DFT results

Task: estimate the optPBE-vdW result for Ca2Pd3Si (R-3m) (+2% biaxial strain in the (11-20) plane).
Answer: D(E) averaged from about 0.2 eV below to about 0.2 eV above E_F 0.328 states/eV per atom, elastic strain energy 8.078 meV/atom and average in-plane stress (tensile positive) 3.338 GPa

Task: estimate the r2SCAN+D3(BJ)-ATM result for SiTaZn2 (P4/mmm, tetragonal).
Answer: basal-plane ρλ 7.430 10⁻¹⁶ Ω m² and out-of-plane (c-axis) ρλ product 10.46 10⁻¹⁶ Ω m²

Task: estimate the r2SCAN+rVV10 result for In2Sn2Te5 (P-3m1, trigonal).
Answer: D(E) averaged from about 0.2 eV below to about 0.2 eV above E_F 0.189 states/eV per atom

Task: estimate the SevenNet-l3i5 (machine-learned potential) result for RhPt2Al4 (R-3m).
Answer: softest optical mode frequency at q = 0 (negative if unstable) 68.33 cm-1

Task: estimate the r2SCAN result for La2P2PtRh (P-6m2, hexagonal).
Answer: D_calc 8.435 g/cc, mean nearest-neighbour distance 2.656 Å, a 4.172 Å, unit-cell edge length c 8.327 Å and mean distance d_avg of the 3 nearest atoms from the Rh site 2.409 Å

Task: estimate the PBEsol result for InPd (Pm-3m, cubic) (+1% biaxial strain in the (111) plane).
Answer: D(E) averaged from about 0.2 eV below to about 0.2 eV above E_F 0.354 states/eV per atom, ⟨v_F⟩ 9.875 10⁵ m/s, elastic strain energy 1.743 meV/atom and average in-plane stress (tensile positive) 1.935 GPa

Q: What does GW (G0W0@HSE06) give for LiLa2CuO2S2 (P-4m2) (+0.8% biaxial strain in the (100) plane)?
A: The calculated minimum vertical band gap is 3.494 eV.

Q: What does r2SCAN give for Ag2CsNaTe2 (P-3m1, trigonal)?
A: The electron effective mass is 0.12 mₑ.

Task: estimate the mBJ result for CsIrTe2 (R-3m, rhombohedral).
Answer: hole effective mass m_h* harmonically averaged over directions 0.883 mₑ

In the lab, GaN (wurtzite, P63mc) shows a thermal conductivity of 2.25 W/(cm K), or 225 W/(m K) (300 K).
Q: What does r2SCAN give for zinc blende GaN?
A: The lattice thermal conductivity at 300 K, averaged over x, y and z is 222.4 W/(m K) and the Tr(κ_L)/3 at 300 K with zero isotopic mass variance is 320.7 W/(m K).

Task: estimate the HSE06 result for K2MgBrClI2 (Immm).
Answer: mean Br–neighbor distance (2 nearest neighbors) 2.681 Å

Q: What does SevenNet-l3i5 (machine-learned potential) give for Ta5Re (P4/mmm) (remark: without LO-TO splitting)?
A: The ω_max(Γ) is 161 cm-1.

Q: What does EAM (force field) give for CoNiPdPt (Imma, orthorhombic)?
A: The Hill shear modulus is 60.62 GPa, the E_VRH is 165.9 GPa, the max. Γ phonon freq. (computed cell) is 275.7 cm-1, the isotropic Poisson ratio (VRH) is 0.368, the aggregate compressional wave velocity V_P is 4.633 km s⁻¹ and the v_t (polycrystal) is 2.116 km s⁻¹.

Task: estimate the HSE06 result for CsZnAlF6 (P312).
Answer: calculated minimum vertical band gap 7.879 eV

Q: What does r2SCAN give for Cl4K2NaRb (P2/m, monoclinic)?
A: The volume per atom is 30 Å³ per atom.

Task: estimate the r2SCAN+rVV10 result for LiTi2IO6 (R3).
Answer: formation energy from the elements -2.3 eV per atom